| compound | symmetry | case | functional | remark | result | measured |
|---|---|---|---|---|---|---|
| La4SiGeBr4 | P2/m | +3.6% shear, axes [100] and [010] | HSE06+D3 | - | mean distance to the nearest neighbour 3.050 Å; shortest distance from La to its first shell of neighbours 3.029 Å; longest distance from La to its first shell of neighbours 3.103 Å | - |
| Hf2Zr6ON | Fm-3m | under uniaxial strain of -1% in the [110] direction | AM05 | - | density of states within about 0.2 eV of the Fermi level 0.786 states/eV per atom | - |
| Rb2CdGeTe4 | I-42m | same cell size and shape as Cs2CdGeTe4 | evGW0@PBEsol | - | calculated smallest direct gap 2.352 eV | - |
| LiO3 | Imm2 | - | vdW-DF-cx | - | density of states within about 0.2 eV of the Fermi level 0.199 states/eV per atom; mean Fermi velocity 3.377 10⁵ m/s | - |
| LaRhPtSi2 | P4/nmm | - | SevenNet-l3i5 (machine-learned potential) | - | shear modulus (Hill average) 43.39 GPa; Young's modulus (Hill average) 118.0 GPa; elastic constant C11 194.2 GPa; elastic constant C12 106.8 GPa; elastic constant C13 116.9 GPa; elastic constant C33 188.1 GPa | - |
| Na2AuBi | Cmcm | - | DFT-PBEsol | - | formation energy -0.34 eV/atom | - |
| TlSnBi | R3m | - | OFR2 | doubtful: it includes the strain energy of another functional's geometry | formation energy 0.04 eV/atom | - |
| VAg5Zn4 | P4/mmm | - | PET-OMat-S (machine-learned potential) | - | formation energy 0.05 eV/atom | - |
| In3B2As5 | Imm2 | - | DFT-r2SCAN | - | volume 21.7 Å³/atom | - |
| Sn5S6Te4 | P3m1 | -0.8% biaxial strain in the (0001) plane | r²SCAN+D3(BJ) | - | strain normal to the (0001) plane 0.811 % | - |
| MgZrPdHg | F-43m | - | PET-OMat-S (machine-learned potential) | - | lowest optical phonon at the zone centre (negative if imaginary) 69.73 cm⁻¹ | - |
| CoCu4In | F-43m | - | DFT-r2SCAN | doubtful: the cells may be in different spin or electronic states, so their differences needn't come from the stated change | net magnetic moment 0.29 μB/atom | - |
| CoNi5S8 | F-43m | +0.8% uniaxial strain along [110] | DFT-r2SCAN | - | volume 14.7 Å³/atom | - |
| Fe2CrCSn | P4/mmm | - | DFT-PBEsol | - | formation energy -0.04 eV/atom | - |
| Co3Si | Cmcm | - | WC | doubtful: it includes the strain energy of another functional's geometry | formation energy -0.37 eV/atom | - |
| Zr3NiGe2Si2 | Pmm2 | pressure: 20 GPa | DFT-r2SCAN | - | lattice constant a 3.712 Å; lattice constant b 6.793 Å; lattice constant c 4.812 Å; density 7.306 g/cm³; mean distance to the nearest neighbour 2.477 Å; shortest distance from Ni to its first shell of neighbours 2.337 Å | - |
| Nb5Mn | P4/mmm | under uniaxial strain of -1% in the [100] direction | DFT-r2SCAN | - | volume 16.7 Å³/atom | - |
| VReSe4 | Cm | pressure: 4 GPa | DFT (LDA) | - | density of states within about 0.2 eV of the Fermi level 0.403 states/eV per atom | - |
| CaIrO3-type Al2O3 | Cmcm | pressure: 6 GPa | PBEsol+D3(BJ) | - | calculated smallest direct gap 4.918 eV | Al2O3 (α (sapphire), R-3c) at ambient pressure: band gap = 8.8 eV |
| CsPbCoH6 | Cm | - | DFT-r2SCAN | - | calculated band gap 1.88 eV | - |
| A15 Mo3Al | Pm-3n | +0.75% biaxial strain in the (111) plane | PBEsol+DMFT | - | largest lasting moment of a d shell in the paramagnet 0.062 μB; largest instantaneous moment of a d shell 1.759 μB; mass enhancement of the quasiparticles 1.103 | - |
| KHfCl3 | P6_3/mmc | - | PET-OMat-S (machine-learned potential) | - | formation energy -1.64 eV/atom | - |
| MgZn3Se4 | P-4m2 | - | DFT-PBEsol | - | volume 23.3 Å³/atom | - |
| NaCu2VS4 | P-42m | under uniaxial strain of +2.4% in the [110] direction | DFT-HSE06 | - | calculated band gap 1.97 eV | - |
| Heusler FeCo2Ga | - | pressure: 6 GPa | SevenNet-0 (machine-learned potential) | - | shear modulus (Hill average) 61.57 GPa; Young's modulus (Hill average) 166.8 GPa; elastic constant C11 227.0 GPa; elastic constant C12 172.4 GPa; elastic constant C44 105.1 GPa; Poisson's ratio (Hill average) 0.354 | - |
| CaMn2C2 | Fddd | FM state | DFT (LDA) | doubtful: it includes the strain energy of another functional's geometry | formation energy -0.25 eV/atom | - |
| Fe2CoMn3 | P2/m | same cell size and shape as Fe2CoPt3 | optPBE-vdW | - | density of states within about 0.2 eV of the Fermi level 1.388 states/eV per atom; spin polarisation near the Fermi level -45.81 %; largest spin moment on one atom 3.444 μB | - |
| Co4Ga | I4/m | -1.2% equibiaxial strain in (001) | DFT (LDA) | - | density of states within about 0.2 eV of the Fermi level 1.382 states/eV per atom; spin polarisation near the Fermi level -54.83 %; largest spin moment on one atom 1.199 μB; magnetocrystalline anisotropy (positive for an easy axis) 0.085 meV/atom; magnetocrystalline anisotropy per volume (positive for an easy axis) 1.317 MJ/m³; orbital moment of the most magnetic element 0.058 μB | - |
| InSeBr | P6_3mc | - | rev-vdW-DF2 | doubtful: the cell is unstable against strain in DFT | elastic constant C44 6.08 GPa; Poisson's ratio (Hill average) 0.339 | - |
| Pb5S2Se2Te | R3m | - | DFT-HSE06 | - | calculated smallest direct gap 0.888 eV | - |
| Ba2OsP2 | I4/mmm | - | EV93 | - | calculated band gap 0.00 eV | - |
| CsIBr6 | P-1 | - | DFT-HSE06 | doubtful: it includes the strain energy of another functional's geometry | formation energy -0.61 eV/atom | - |